Task: estimate the r²SCAN result for O2PdRh (R-3m) (uniaxial [0001] strain of -2.4%).
Answer: mean lateral strain ε_lat 1.091 %

Q: What does HSE06+D3(BJ) give for aluminum monoselenide (P63mc)?
A: The calculated band gap Eg is 1.9 eV.

Task: estimate the optPBE-vdW result for AlNiRu2 (P4/mmm).
Answer: mean atomic volume 13 Å3/atom

Q: What does PBEsol+DMFT give for rocksalt vanadium nitride (at a pressure of 12 GPa)?
A: The maximum dynamically screened moment of a d shell in the paramagnetic state is 0.339 μ_B, the instantaneous d-shell moment (maximum over sites) is 1.755 μ_B and the QP mass enhancement is 1.486.